## amorphous InGaZnO4 with a low mass density of 5.53 g cm⁻³, O atom (bonded to 1 In, 2 Ga and 1 Zn; to 1 In and 2 Ga without the defect; 3.38 Å from the defect) at an O vacancy holding two H (charge +2; as one H on metal and a hydroxyl; the missing O was bonded to 1 Ga and 2 Zn; nearest metals Ga at 2.1 Å, Zn at 2.2 Å, Zn at 2.5 Å, Zn at 3.3 Å and Ga at 3.9 Å)
LAK on r2SCAN geometries results
remark: such values missed their lab check; a learned potential made the glass
NQCC C_Q for ¹⁷O: -2.45 MHz